DFT results

| Formula | Symmetry | System | Functional | Volume [Å³/atom] |
|---|---|---|---|---|
| Mg$_4$SSe$_2$Te | P$\bar{4}$m2, tetragonal | uniaxially strained by +0.8% along [110] | DFT (PBEsol) | 26.8 |